DFT results

1. Al3GaSe4, sheet: PBE+D3(BJ) direction-averaged hole mass mh (harmonic mean) 2.916 m_0
2. cubic GeSn₅N₈ (F4̄3m), Sn-site Sb (4-fold site), dopant: Sb, 20%: LDA (VWN) (remark: doubtful) net μ_spin per cell 0.000 Bohr magnetons, maximum local spin moment 0.000 Bohr magnetons